At the PBEsol level, the solute Ga on the (100) surface of copper [Fm-3m] (substitutional Ga on a step-edge Cu site of unreconstructed vicinal (9 -1 1), 11.4 Å wide terraces, one Ga every 7.6 Å along the [011] step direction) shows a vertical position with respect to the bulk-terminated step edge (positive upward) of 0.01 Å, a lateral offset from the unrelaxed step edge toward the lower terrace of 0.01 Å and a shortest Ga-Cu interatomic distance of 2.51 Å.